First-principles data

According to HSE06, BaCaSi (P4/nmm) has a calculated least direct gap of 0.46 eV.

According to HSE06, Pb2HfO4 (P21/c) has a calculated band gap of 3.78 eV.

According to a learned potential, at 300 K with vibrations, on a structure that the potential relaxed and DFT didn't, Lu2Ni3Zn14 (No. 166) has a volume at 300 K with vibrations by a learned potential of 15.01 Å³ per atom.

According to PBEsol, fully quasi-harmonic, rock-salt SrS (No. 225) has a mean linear thermal expansion at 300 K in the full quasi-harmonic approximation by PBEsol of 14.3 10⁻⁶/K. In the lab, it shows a linear thermal expansion coefficient of 14 10⁻⁶/K (rock salt, 298 K).

According to r²SCAN, of the electrons alone, at long wavelengths, cubic Sr2Si (No. 225) has a refractive index of 3.060 and a birefringence of 0.000.

According to r²SCAN+rVV10, KC8 (No. 160) has a density of 1.99 g/cm³, an energy above competing phases of 9 meV/atom, a cohesive energy of 6.99 eV/atom and a states at Fermi level of 0.21 per eV per atom.

According to r²SCAN+rVV10, AuBr2F (No. 12) has a net moment of 0.00 μB per atom.

At the PBEsol level, RbF2 (I4/mmm) shows a largest acousto-optic figure of merit for longitudinal sound of 317.32 10⁻¹⁵ s³/kg, a largest Brillouin figure n⁷p²/ρv of 321.2 10⁻⁹ m² s/kg, a change of the mean refractive index with pressure of 40.39 10⁻³ per GPa and a largest stress-optic coefficient of 78.7 per TPa.